DFT results

## tetragonal Zn2GeSiN4 (I-42m, tetragonal)
PET-OMat-S (machine-learned potential) results
lowest zone-center optical phonon frequency (negative if imaginary): 175.8 1/cm
lattice thermal conductivity at room temperature, averaged over x, y and z: 45.03 W/(m K)
κ_L (⊥ c, 300 K): 47.07 W/(m K)
c-axis lattice thermal conductivity at room temperature: 40.95 W/(m K)
directionally averaged lattice thermal conductivity at room temperature without isotope scattering: 50.52 W/(m K)

## hexagonal Sn5C (P-6m2, hexagonal)
LDA results
DOS within ~0.4 eV of E_F: 0.325 states/eV per atom

## Cd2SbAsBr2 (Pm)
rVV10 results
ω_max(Γ) of the simulation cell: 217.2 1/cm

## LaAgPt2Al2 (Cccm)
r²SCAN results
enthalpy of formation: -0.86 eV per atom

## cubic In4P3Te (Pm-3m, cubic)
PET-OMAD-S (machine-learned potential) results
Voigt–Reuss–Hill shear modulus: 35.19 GPa
E_Hill: 90.53 GPa
ω_max(Γ) of the simulation cell: 215.2 1/cm
ν (Hill average): 0.286
longitudinal sound velocity v_l (polycrystalline): 4.343 km s⁻¹
transverse sound velocity v_t of the polycrystalline aggregate: 2.377 km s⁻¹

## rhombohedral NaScBi2O6 (R3, rhombohedral), -1.5% biaxial strain in the (0001) plane
r2SCAN+D3(BJ) results
lowest zone-center optical phonon frequency (negative if imaginary): 113.7 1/cm

## orthorhombic GaAl4P5 (Imm2, orthorhombic)
GGA-PBEsol results
longitudinal sound velocity v_l (polycrystalline): 7.424 km s⁻¹
transverse sound velocity v_t of the polycrystalline aggregate: 4.165 km s⁻¹
Debye characteristic temperature from elastic data: 505.1 K

## orthorhombic Al2PNbO8 (Cmmm, orthorhombic)
SevenNet-l3i5 (machine-learned potential) results
enthalpy of formation: -2.41 eV per atom

## trigonal HfMoSi2C4 (P3m1, trigonal), +1% biaxial strain in the (0001) plane
r²SCAN results
lowest zone-center optical phonon frequency (negative if imaginary): 47.08 1/cm

## rhombohedral SrNiAuZn (R3m, rhombohedral)
r²SCAN results
lowest zone-center optical phonon frequency (negative if imaginary): 72.59 1/cm

## monoclinic BaCoS2O8 (C2/m, monoclinic)
GGA-PBEsol results
enthalpy of formation: -1.76 eV per atom

## hexagonal V3GaC2 (P63/mmc, hexagonal)
PET-OMAD-S (machine-learned potential) results
incompressibility: 192 GPa